Computed values

Vanadium at the In position in cubic indium sesquioxide (charge +1, spin 1/2, on the In site with 6 O at a mean 2.19 Å, about C2 symmetry, nucleus: In with 6 O at 2.11 to 2.26 Å, 3.83 Å from the atom with the most spin, mean of 2 alike) was studied in r2SCAN on HSE06 geometries (remark: the isotropic part lacks core polarization), where its Fermi contact hyperfine parameter a of ¹¹⁵In equals 28.7 MHz and its axial hyperfine parameter b for indium-115 (with A∥ = a + 2b) equals 0.63 MHz.
W at the In position next to Mg at the Zn position in monoclinic IGZO (InGaZnO4) (P2/m) (Ga and Zn ordered in rows, charge +1, spin 1, on the In site with 6 O at a mean 2.19 Å, about C1 symmetry, nucleus: In with 6 O at 2.15 to 2.23 Å, 3.32 Å from the atom with the most spin) was studied in PBEsol on HSE06 geometries (remark: sensitive to the k-mesh; the isotropic part lacks core polarization), where its Fermi contact hyperfine parameter a of ¹¹⁵In equals 432 MHz and its axial hyperfine parameter b for indium-115 (with A∥ = a + 2b) equals 2.68 MHz.